Simulation summary

CoPtCu10 (C2/m) / r2SCAN+rVV10 / formation energy: 0.00 eV/atom